compound; case; theory; remark; result
non-crystalline Al2O3 with 7.2 surface OH groups per square nanometer; "dicarbonyl(methylcyclopentadienyl)(nitrosyl)molybdenum adsorbed on a full inhibitor layer of acetic acid (bound by AcOH + OH* → C2H3O2* + H2O; 5.4 per nm²), less one molecule per cell,, 1.11 nm² surface unit cell"; transition-state theory on HSE06-D3(BJ)//r2SCAN+rVV10; "not checked against measurements; one patch of a glass that a learned potential made; the reference layer relaxed to a lower form; the slab has a lower form; with estimated vibrations"; "Arrhenius Ea for molecular desorption at 250 °C 0.86 eV; decadic logarithm of the molecular desorption rate constant in s⁻¹ at 150 °C 7.7; decadic logarithm of the molecular desorption rate constant in s⁻¹ at 250 °C 9.6; decadic logarithm of the molecular desorption rate constant in s⁻¹ at 350 °C 10.9"
W(110) (clean surface); "tetrakis(dimethylamido)hafnium adsorbed on a full inhibitor layer of thiophene (bound by thiophene → C4H4S*; 2.7 per nm²), 1.48 nm² surface unit cell"; transition-state theory on r2SCAN+rVV10; "not checked against measurements; with estimated vibrations"; "Arrhenius Ea for molecular desorption at 250 °C 0.88 eV; log10 of the prefactor of molecular desorption in s⁻¹ at 250 °C 19.1; decadic logarithm of the molecular desorption rate constant in s⁻¹ at 150 °C 8.6; decadic logarithm of the molecular desorption rate constant in s⁻¹ at 250 °C 10.7; decadic logarithm of the molecular desorption rate constant in s⁻¹ at 350 °C 12.0"
amorphous SiO2 with a methylated surface, used as a model of SiOCH, having 2.8 Si-CH3 and 1.4 OH per square nanometer; "dicarbonyl(cyclopentadienyl)cobalt adsorbed on a full inhibitor layer of bis(dimethylamino)dimethylsilane (bound by SiMe2(NMe2)2 + H* → SiC4H12N* + C2H7N; 0.7 per nm²), 1.45 nm² surface unit cell"; transition-state theory on r2SCAN+rVV10; "not checked against measurements; one patch of a glass that a learned potential made; the slab may have a lower form; with estimated vibrations"; "Arrhenius Ea for molecular desorption at 250 °C 0.45 eV; log10 of the prefactor of molecular desorption in s⁻¹ at 250 °C 17.2; decadic logarithm of the molecular desorption rate constant in s⁻¹ at 150 °C 11.8; decadic logarithm of the molecular desorption rate constant in s⁻¹ at 250 °C 12.8"
a-Si3N4 slab terminated by NH2 (4.3 nm⁻²) and NH (4.3 nm⁻²); SiH2I2 adsorbed, 1.16 nm² surface unit cell; transition-state theory on rev-vdW-DF2//r2SCAN+rVV10; "not checked against measurements; one patch of a glass that a learned potential made; the adsorbed molecule has a nearly broken bond; the slab has a lower form"; "Arrhenius Ea for molecular desorption at 250 °C 0.78 eV; decadic logarithm of the molecular desorption rate constant in s⁻¹ at 150 °C 8.3; decadic logarithm of the molecular desorption rate constant in s⁻¹ at 250 °C 10.1; decadic logarithm of the molecular desorption rate constant in s⁻¹ at 350 °C 11.3; decadic logarithm of the molecular desorption rate constant in s⁻¹ at 450 °C 12.2"
non-crystalline HfO2 with 6.7 surface OH groups per square nanometer; "dichlorobis(cyclopentadienyl)hafnium adsorbed on a full inhibitor layer of acetylacetone (enol) (bound by Hacac + OH* → C5H7O2* + H2O; 3.3 per nm²), 1.19 nm² surface unit cell"; transition-state theory on r2SCAN+rVV10; "not checked against measurements; one patch of a glass that a learned potential made; with estimated vibrations"; "Arrhenius Ea for molecular desorption at 250 °C 0.57 eV; log10 of the prefactor of molecular desorption in s⁻¹ at 250 °C 17.6; decadic logarithm of the molecular desorption rate constant in s⁻¹ at 150 °C 10.8; decadic logarithm of the molecular desorption rate constant in s⁻¹ at 250 °C 12.1; decadic logarithm of the molecular desorption rate constant in s⁻¹ at 350 °C 13.0"
Ru(0001) (clean surface); "HfCl4 adsorbed on a full inhibitor layer of trichloro(propyl)silane (bound by Si(nPr)Cl3 → SiC3H7Cl* + 2 Cl*; 1.3 per nm²), 1.57 nm² surface unit cell"; transition-state theory on r2SCAN+rVV10; "not checked against measurements; the inhibitors move aside, over an unknown barrier; with estimated vibrations"; "Arrhenius Ea for molecular desorption at 250 °C 2.35 eV; log10 of the prefactor of molecular desorption in s⁻¹ at 250 °C 17.6; decadic logarithm of the molecular desorption rate constant in s⁻¹ at 150 °C -10.4; decadic logarithm of the molecular desorption rate constant in s⁻¹ at 250 °C -5.0; decadic logarithm of the molecular desorption rate constant in s⁻¹ at 350 °C -1.4"